Crystal	Space group	Case	Method	Computed electronic band gap [eV]
Bi4SOSe2Cl4	Cm	+4.5% uniaxial strain along [001]	HSE06+D3(BJ)	2.2
barium lead indium nitride (BaPbIn$_{2}$N$_{2}$)	Imma, #74	-	WC	0.0